Relaxed structures from a DFT study of these cases:
- solid Fe(C6H6O)(CO)3 (C6H6O has SMILES C=c1ccoc1=C); molecular crystal
- gaseous Fe(C6H6O)(CO)3 (C6H6O has SMILES C=c1ccoc1=C)

They can include metastable forms, forms that only their symmetry keeps from distorting, and reference structures, such as a clean host or a free molecule. Many lattices were held, and may come from another functional.

The crystal (Fe(C6H6O)(CO)3), relaxed in rev-vdW-DF2 with the lattice free:
{"group": "P2/c", "cell": {"a": 12.195, "b": 6.489, "c": 14.333, "beta": 125.47}, "sites": [["C", "4g", 0.0569, 0.4083, 0.4083], ["C", "4g", 0.1663, 0.122, 0.5833], ["C", "4g", 0.1685, 0.0317, 0.3966], ["C", "4g", 0.285, 0.4628, 0.6205], ["C", "4g", 0.3085, 0.0456, 0.4838], ["C", "4g", 0.3099, 0.4103, 0.4432], ["C", "4g", 0.3827, 0.2326, 0.5102], ["C", "4g", 0.4843, 0.1882, 0.8878], ["C", "4g", 0.4855, 0.012, 0.3616], ["Fe", "4g", 0.2091, 0.2802, 0.5083], ["H", "4g", 0.1139, 0.1031, 0.8954], ["H", "4g", 0.1324, 0.0928, 0.3122], ["H", "4g", 0.2454, 0.3951, 0.3499], ["H", "4g", 0.3569, 0.4388, 0.9751], ["H", "4g", 0.3993, 0.2931, 0.8425], ["H", "4g", 0.4096, 0.1123, 0.294], ["O", "4g", 0.0428, 0.4957, 0.1578], ["O", "4g", 0.1396, 0.0184, 0.634], ["O", "4g", 0.3328, 0.4178, 0.195], ["O", "4g", 0.3899, 0.1035, 0.0632]]}

A free molecule (9 C, 1 Fe, 6 H and 4 O atoms), relaxed in rev-vdW-DF2:
20
pbc="F F F"
H -2.33 -1.682 -2.352
H -2.184 -2.245 0.323
H -0.272 2.493 0.213
H 0.363 2.248 -1.496
H -0.736 1.159 2.003
H -0.58 -0.611 2.454
O 2.51 -0.193 -2.243
O 1.748 -2.555 1.164
O 2.719 1.815 1.846
C 1.893 -0.071 -1.265
C 1.435 -1.5 0.789
C 2.039 1.124 1.204
O -1.314 0.078 -1.885
C -1.901 -1.122 -1.528
C -1.803 -1.372 -0.199
C -0.021 1.788 -0.584
C -0.576 0.134 1.656
C -0.831 0.63 -0.715
C -1.12 -0.234 0.381
Fe 0.962 0.116 0.235
